Crystal, Symmetry, Case, Method, Remark, Result
rhombohedral barium metatitanate, R3m, In substitutional on Ba, G0W0@r2SCAN + r2SCAN relaxation energies, a charge may not be stable; the host's gap is unsure; not converged with the cell's size; not checked against measurements, donor level (+/0) above Ev 2.58 eV; acceptor level (0/−) above Ev 2.63 eV
Cl occupying the oxygen site in a-InGaZnO4 cooled from the melt at 3 K/ps, -, "EF = EC, μ = ½E(Cl2) and ½E(O2), site with original d(O–Ga) = 1.87 Å, d(O–Zn) = 2.06 Å, d(O–In) = 2.12 Å", r2SCAN, a learned potential made the glass; not checked against measurements; one site in one model, E_f (q = +1) 0.81 eV